[PET-OMat scaled to r2SCAN, in a cluster expansion on structures that the potential relaxed and DFT didn't] ErOsSi (No. 62), pair: Os Si: degree of antisite disorder at T = 1000 K from an ML-potential cluster expansion rescaled to DFT = 0.0 %, E_ord (MLIP-CE, scaled to DFT) = 245 meV per atom